Simulation summary

DFT-PBEsol gives the Ca3PbH2(110) surface (Cmcm, No. 63) (13.9 Å thick film) a computed energy gap of 0.00 eV.
r2SCAN+D3(BJ)+SOC gives the (100) surface of BaCaSb (P4/nmm) (9.9 Å film) a computed energy gap of 0.00 eV.
DFT-r2SCAN gives the Y3PSe2(11-20) surface (P-3m1, No. 164) (8.0 Å thick film) a computed energy gap of 0.00 eV.
M08-SO gives InGa5Te3Se3 (Cm, No. 8) a computed energy gap of 3.33 eV.
DFT-PBEsol predicts that the (11-20) surface of RbPdF6 (R-3m) (11.6 Å film) has a computed energy gap of 0.00 eV.
DFT (LDA) predicts that 1T-NbSe2 (P-3m1) has a computed energy gap of 0.00 eV. In experiments on NbSe2 (trigonal prismatic polymorph), the band gap is 0 eV (a metal, no gap).
HISS gives a film, in (11-20) orientation, of K2CuCoH6 (about 11 Å thick, orientation given in the ordered crystal's axes, with chlorine in place of the outermost hydrogen) a computed energy gap of 2.25 eV.
DFT-r2SCAN gives Hf2N2O (C2/m, No. 12) a computed energy gap of 2.42 eV.